First-principles data

r²SCAN predicts that NiRhPt2 (space group P4/mmm) has an elastic shear modulus of 105 GPa, a Young modulus of 276 GPa, a Poisson's ratio (μ) of 0.31, a crystal density of 16.5 g/cm³, a bulk modulus B of 242 GPa and a universal anisotropy index A^U of 0.54.